[Boltzmann equation in r2SCAN] hexagonal Ta7BiO19 (P-6c2): ratio of coherence conductivity κ_c to total lattice thermal conductivity κ_L at 300 K (BTE with the r2SCAN functional) = 50.54 %, mean relative phonon linewidth at 300 K (r2SCAN) = 6.8 %
[HSE06] orthorhombic Al2CdSiN4 (Pmn21): calculated VBM–CBM gap = 3.75 eV
[LDA] cubic Ti8N7 (Fm-3m): μ_s (repulsion due to spin fluctuations) = 0.23
[r2SCAN] rhombohedral Cd3Hg3RbGeAs3S12 (R3): mass per unit volume = 4.70 g cm⁻³, energy above the lowest-energy combination of other phases = 42 meV/atom, atomisation energy per atom = 2.78 eV/atom
[Boltzmann equation in PET-MAD, on a structure that the potential relaxed and DFT didn't] tetragonal Ir2VLuSb2 (I-42d), temperature: 300: off-diagonal fraction κ_OD/κ_L at 300 K (phonon Boltzmann transport, MLFF) = 3.87 %, Γ_4ph/Γ_total of heat-carrying modes (300 K, BTE, ML potential) = 7.4 %, thermal-conductivity-weighted median phonon mean free path at 300 K from the BTE with a machine-learning interatomic potential = 38.1 nm, κ_L along a at 300 K (MLIP, BTE) = 3.92 W/mK, BTE-calculated LTC along the b axis at 300 K using a machine-learning force field (MLFF) = 3.92 W/mK, lattice thermal conductivity κ_L in the c direction at 300 K from the phonon BTE with a machine learning interatomic potential = 3.25 W/mK
[r2SCAN+rVV10] orthorhombic SmTl2Cl5 (Pnma): shear modulus G = 12 GPa, modulus of elasticity in tension = 32 GPa
[r2SCAN] rhombohedral Ga3In2O6N (R3m), temperature: 300: highest principal lattice thermal conductivity (LTC) at 300 K from an r2SCAN phonon BTE calculation = 23.95 W/mK, direction-averaged phonon thermal conductivity of the isotopically pure crystal at 300 K from the Boltzmann transport equation with r2SCAN = 20.97 W/mK, r2SCAN BTE 4ph share of heat-carrying phonon scattering at T = 300 K = 3.6 %, r2SCAN BTE mean free path Λ_50 at 50% thermal conductivity accumulation at 300 K = 109.6 nm, lattice thermal conductivity along the a axis at 300 K from the Boltzmann transport equation with r2SCAN = 23.95 W/mK, lattice contribution to the thermal conductivity along b at 300 K (Boltzmann transport, r2SCAN meta-GGA) = 23.95 W/mK
[Eliashberg theory (on r2SCAN's linear response, with PBEsol's spin-orbit correction)] cubic ReMo2W (Fm-3m), spin-orbit: if heavy: clean-limit coherence length (r2SCAN, with any SOC correction) = 48 nm, r2SCAN Fermi-surface spread of the superconducting gap Δ_k, including any spin-orbit correction = 44 %, electron–phonon coupling constant times mean square phonon energy (r2SCAN, including any spin–orbit correction) = 353 meV²
[r2SCAN] rhombohedral SiAsTe3 (R3m): mass per unit volume = 5.75 g cm⁻³, energy above the lowest-energy combination of other phases = 136 meV/atom, atomisation energy per atom = 2.80 eV/atom, density of states at the Fermi level = 0.47 per eV per atom
[HSE06] orthorhombic SnCdK2Te2Se2 (Fmm2): total magnetic moment per atom = 0.00 μ_B/atom
[r2SCAN] tetragonal FeRe2Mo4Ta3 (001) surface (P4/mmm): E_vac − E_F = 4.10 eV
[r2SCAN with the gap of HSE06, with independent particles] SnPTe3 (R-3): extinction coefficient κ of the film at a wavelength of 365 nm = 3.17, real part of the film's complex refractive index at 365 nm = 3.35